Calculated properties

PBEsol on rescaled r²SCAN geometries run on cobalt aluminide (space group Pm-3m, #221), sulfur interstitial defect (S_i), p(H2S) = p(H2) = 1 bar, assuming no compound formation (remark: not checked against measurements; run without spin, though r2SCAN would give the crystal moments; the small cell strains the interstitial, raising its energy) finished: log10 of the sulfur solubility (atoms per host atom) at 100 °C = -73.4, log10 of the sulfur solubility (atoms per host atom) at 400 °C = -41.7, log10 of the sulfur solubility (atoms per host atom) at 800 °C = -26.9
PBEsol on rescaled r²SCAN geometries run on intermetallic IrAl (space group Pm-3m, #221), sulfur interstitial defect (S_i), at 1 bar S2, assuming no compound formation (remark: not checked against measurements; the real crystal is probably full of vacancies, unlike this ideal one; the small cell strains the interstitial, raising its energy) finished: log10 of the sulfur solubility (atoms per host atom) at 100 °C = -79.1, log10 of the sulfur solubility (atoms per host atom) at 400 °C = -45.8, log10 of the sulfur solubility (atoms per host atom) at 800 °C = -30.3
r²SCAN+rVV10 on rescaled r²SCAN geometries run on molybdenum (space group Im-3m, #229), sulfur interstitial defect (S_i), p(H2S) = p(H2) = 1 bar, assuming no compound formation (remark: not checked against measurements) finished: log10 of the sulfur solubility (atoms per host atom) at 100 °C = -57.1, log10 of the sulfur solubility (atoms per host atom) at 400 °C = -32.8, log10 of the sulfur solubility (atoms per host atom) at 800 °C = -21.4
PBEsol on rescaled r²SCAN geometries run on scandium trialuminide (space group Pm-3m, #221), sulfur interstitial defect (S_i), at 1 bar S2, assuming no compound formation (remark: not checked against measurements) finished: log10 of the sulfur solubility (atoms per host atom) at 100 °C = -21.3, log10 of the sulfur solubility (atoms per host atom) at 400 °C = -13.6, log10 of the sulfur solubility (atoms per host atom) at 800 °C = -10.0
RPBE on rescaled r²SCAN geometries run on copper (space group Fm-3m, #225), sulfur interstitial defect (S_i), p(H2S) = p(H2) = 1 bar, assuming no compound formation (remark: not checked against measurements) finished: log10 of the sulfur solubility (atoms per host atom) at 100 °C = -39.8, log10 of the sulfur solubility (atoms per host atom) at 400 °C = -23.2, log10 of the sulfur solubility (atoms per host atom) at 800 °C = -15.3